Calculated properties

formula	system	theory	remark	ideal tensile strength change Δσ_max/σ_max(clean GB) [%]
interstitial C at the Σ3 (111)[1-10] symmetric tilt grain boundary in bcc Mo	one C atom per 0.17 nm² of boundary, pulled along its normal at 0 K with the lateral lattice held, 30-site bicrystal 4.5 Å across at its narrowest with boundaries 14 Å apart	RPBE	not checked against measurements; the boundary with C gave way in part first, so it may depend much on the loading steps; too small to tell from the scatter between runs	-0.4
Sb in place of Cu at a Σ5 symmetric tilt grain boundary in FCC Cu (boundary plane (310), tilt axis [001])	one Sb atom per 0.20 nm² of boundary, pulled along its normal at 0 K with the lateral lattice held, 40-site bicrystal 3.6 Å across at its narrowest with boundaries 12 Å apart	GGA-PBEsol	not checked against measurements	-21.1
Cd in place of Al at a Σ5 symmetric tilt grain boundary in FCC Al (boundary plane (210), tilt axis [001])	one Cd atom per 0.18 nm² of boundary, pulled along its normal at 0 K with the lateral lattice held, 32-site bicrystal 4.0 Å across at its narrowest with boundaries 15 Å apart	RPBE	not checked against measurements	-35.8